Calculated properties

1. bare cubic TaN(100), distorted versus amorphous SiO2 with 4.1 OH per nm², initial uptake of methoxo(methyl)bis(methylcyclopentadienyl)hafnium with no inhibitor, precursor partial pressure 10 Pa: transition-state theory on r2SCAN+rVV10 (no better than guessing on published processes) (remark: this method missed its lab check on sticking probabilities; first steps on ideal surfaces, not a film's selectivity; one patch of a glass that a learned potential made; the reference surface relaxed to a lower form; the slab has a lower form; this approach missed its lab check on selectivity; uptake on TaN(100) may be too high) log10 of the uptake rate on TaN(100) over that on SiO2 at 150 °C 0.1, log10 of the uptake rate on TaN(100) over that on SiO2 at 250 °C 0.8, log10 of the uptake rate on TaN(100) over that on SiO2 at 350 °C 1.5